Calculations on ZrIrSn (Pnma) with SCAN (remark: doubtful: it includes the strain energy of another functional's geometry) yield an enthalpy of formation of -0.73 eV/atom.

Calculations on Ag$_{2}$HgSiOTe$_{3}$ (Cm) with DFT-PBEsol (remark: doubtful: the gap is so narrow that the bands may be inverted) yield an electron effective mass of 0.11 m_0.

With DFT-r2SCAN, we obtain for Fe substituting for Sn in Sr2SnO4 (P42/ncm) (1 in 4) a unit cell dimension a of 5.713 angstrom, a lattice constant c of 12.43 angstrom, an average distance from the dopant site to its 6 nearest neighbors of 1.950 angstrom and a relative change in mean atomic volume of -2.605 %.

Calculations on ordered Cd$_{0.5}$Hg$_{0.5}$Se (Cm) with DFT-HSE06 yield a calculated electronic band gap of 0.63 eV.

With DFT-PBEsol, we obtain for the (110) surface of Ti5Mn4Co (P4/mmm) (4.2 Å film) an electronic density of states near the Fermi level (within about 0.2 eV) of 1.217 states/eV per atom and a maximum atom-resolved spin moment of 1.903 μ_B.

Calculations on the (100) surface of CaZn2GaSi (I-4m2) (6.0 Å film) with DFT-PBEsol yield a specific surface energy of 0.98 J/m^2.

With DFT (LDA), we obtain for a nanosheet of CdCl2-type CoCl$_{2}$ (R-3m) (1L nanosheet) a cleavage energy E$_{cl}$ of 0.12 J/m^2.

With DFT-r2SCAN, we obtain for a (110) slab of BaZnIn$_{4}$ (Cmcm) (13.5 Å slab) an average nearest-neighbor distance ⟨d$_{NN}$⟩ of 2.968 angstrom, a slab thickness between the outermost nuclei of 12.48 angstrom and a shortest interatomic distance of 2.725 angstrom.